Computed values

At the r2SCAN+rVV10 level, the (1-11) surface of Cu2HfI6 (P-1) shows a surface energy of 0.10 J m⁻².